First-principles data

Calculations on InTcI6 (C2/m) with r2SCAN+rVV10 yield a distance to the next valence band of its spin of 0.69 eV.
Calculations on TlNiIrCl6 (P312) with r2SCAN+U+rVV10 shifted to the HSE06 gap yield a refractive index at long wavelengths of 1.98, an electronic permittivity of 3.93, a refractive index at 589 nm of 2.05, a birefringence at long wavelengths of 0.005, a birefringence at 589 nm of 0.006 and a Abbe number of 20.
With r2SCAN meta-GGA, we obtain for La6NiAg2 (P21/c) an electrons per atom (filled shells, La 5d) of 2.2, a band centre from the Fermi level (filled shells, La 5d) of -1.28 eV, an electrons per atom (filled shells, La 4f) of 0.1, a band centre from the Fermi level (filled shells, La 4f) of -1.20 eV, an electrons per atom (filled shells, Ni 3d) of 8.8 and a band centre from the Fermi level (filled shells, Ni 3d) of -2.53 eV.
With r2SCAN+rVV10, we obtain for monoclinic LiPtBr₄ (P2₁/c) a hole density of states mass of 9.6 m_e, an effective density of valence states at 300 K of 7.4e+20 per cm³ and a distance to the next valence band of its spin of 0.00 eV.